Q: What does PBE give for Cd3F2Br4 (space group I4/mmm) (remark: doubtful)?
A: The hole eff. mass (directional harmonic avg.) is 1.513 mₑ.

Q: What does PBE+D3 give for Cu3Al2InO6 (space group C2/m) (remark: doubtful)?
A: The hole eff. mass (directional harmonic avg.) is 1.208 mₑ.

Q: What does LDA give for ScIn2AlO6 (space group Cm) (remark: doubtful)?
A: The hole eff. mass (directional harmonic avg.) is 3.178 mₑ.

Q: What does PBEsol give for ordered InBr0.5I0.5 (space group C2/m)?
A: The hole eff. mass (directional harmonic avg.) is 0.228 mₑ, the Hill shear modulus is 9.84 GPa, the VRH-averaged elastic modulus E is 25.54 GPa, the highest phonon frequency at q = 0 for the cell used in the calculation is 103.9 cm-1, the polycrystalline Poisson's ratio ν (Hill average) is 0.298 and the longitudinal wave speed cL in a polycrystal is 2.480 km s⁻¹.

Task: estimate the PW91 result for Cd4SeS2Te (space group Pm).
Answer: hole eff. mass (directional harmonic avg.) 0.500 mₑ

Q: What does PW91 give for LiGaS2 (space group P-3m1)?
A: The hole eff. mass (directional harmonic avg.) is 0.537 mₑ.

Task: estimate the PBE+D3(BJ) result for ordered W0.5Mo0.5Te2 (space group C2/m) (remark: doubtful).
Answer: hole eff. mass (directional harmonic avg.) 1.431 mₑ

Task: estimate the r²SCAN result for Cd2HgSTe2 (space group Imm2).
Answer: hole eff. mass (directional harmonic avg.) 0.148 mₑ

Q: What does PBE give for defect chalcopyrite ZnGa2Se4 (space group I-4)?
A: The hole eff. mass (directional harmonic avg.) is 0.299 mₑ.

Task: estimate the LDA result for YSc3In2N6 (space group C2/m).
Answer: hole eff. mass (directional harmonic avg.) 0.482 mₑ

Q: What does r2SCAN+D3(BJ) give for PbHgTe2 (space group R3m)?
A: The hole eff. mass (directional harmonic avg.) is 0.422 mₑ.

Q: What does r2SCAN+rVV10 give for Mn2NbVO7 (space group Cm)?
A: The hole eff. mass (directional harmonic avg.) is 1.347 mₑ and the maximum site-projected spin moment is 3.922 μ_B.

Q: What does optB88-vdW give for a sheet of Hf3SSe5 (space group R3) (1 layer)?
A: The hole eff. mass (directional harmonic avg.) is 0.205 mₑ.

Q: What does PBE give for ordered AlP0.2As0.8 (space group R3m)?
A: The hole eff. mass (directional harmonic avg.) is 0.261 mₑ, the Hill shear modulus is 41.17 GPa, the VRH-averaged elastic modulus E is 103.3 GPa, the C11 is 132.6 GPa and the C12 is 43.00 GPa.

Q: What does PBE+D3(BJ) give for ordered Sn0.75Si0.25C (space group P-43m)?
A: The hole eff. mass (directional harmonic avg.) is 0.511 mₑ.

Task: estimate the PBE result for pyrite-type MgTe2.
Answer: hole eff. mass (directional harmonic avg.) 0.565 mₑ

Task: estimate the PBEsol result for ordered Sn0.5Ge2.5N4 (space group Pm) (remark: doubtful).
Answer: hole eff. mass (directional harmonic avg.) 4.595 mₑ

Task: estimate the PBE+D3(BJ) result for Nb2SeS3Br4 (space group Cm).
Answer: hole eff. mass (directional harmonic avg.) 1.855 mₑ

Task: estimate the PBE result for TiNiSi (space group F-43m).
Answer: hole eff. mass (directional harmonic avg.) 1.150 mₑ

Q: What does r²SCAN give for GaIn2P2As (space group Cm)?
A: The hole eff. mass (directional harmonic avg.) is 0.144 mₑ.

Q: What does PBE+D4 give for ordered Cs0.5Rb0.5H (space group R-3m) (remark: doubtful)?
A: The hole eff. mass (directional harmonic avg.) is 0.721 mₑ.

Q: What does PBE+D3(BJ) give for hexagonal ZnIn2S4 (space group P63mc) (remark: doubtful: the gap is so narrow that the bands may be inverted)?
A: The hole eff. mass (directional harmonic avg.) is 0.355 mₑ.

Q: What does LDA give for Al2TaNbO8 (space group Cm)?
A: The hole eff. mass (directional harmonic avg.) is 2.671 mₑ and the mixing energy relative to AlTaO4 and AlNbO4 in the C2/m structure is 0.048 meV/atom.

Task: estimate the PBEsol result for ZnSnO3 (space group C2/m) (remark: doubtful).
Answer: hole eff. mass (directional harmonic avg.) 1.647 mₑ

Q: What does PBEsol give for BaSrTiSnO6 (space group Pmmm)?
A: The hole eff. mass (directional harmonic avg.) is 1.066 mₑ.

Q: What does PBE give for Al3As2Sb (space group Imm2) (remark: doubtful)?
A: The hole eff. mass (directional harmonic avg.) is 0.206 mₑ.

Q: What does r2SCAN+rVV10 give for TiSi3C4 (space group P3m1)?
A: The hole eff. mass (directional harmonic avg.) is 0.688 mₑ.

Task: estimate the r2SCAN+rVV10 result for MoTe4Br (space group P-1) (remark: doubtful).
Answer: hole eff. mass (directional harmonic avg.) 0.842 mₑ

Task: estimate the WC result for MgSc4In2HfO12 (space group C2) (remark: doubtful).
Answer: hole eff. mass (directional harmonic avg.) 2.442 mₑ

Q: What does PBE give for Sc3AlInN5 (space group Cm)?
A: The hole eff. mass (directional harmonic avg.) is 0.594 mₑ.

Q: What does LDA give for In2AlGaN4 (space group Pm)?
A: The hole eff. mass (directional harmonic avg.) is 0.356 mₑ, the highest phonon frequency at q = 0 for the cell used in the calculation is 698.5 cm-1 and the mixing energy relative to InGaN2 and InAlN2 in the Pmc21 structure is 1.696 meV/atom.

Task: estimate the r²SCAN result for CaMgMn3O8 (space group Cm).
Answer: hole eff. mass (directional harmonic avg.) 5.202 mₑ, maximum site-projected spin moment 2.860 μ_B and mixing energy relative to Ca2Mn3O8 and Mg2Mn3O8 in the C2/m structure 19.58 meV/atom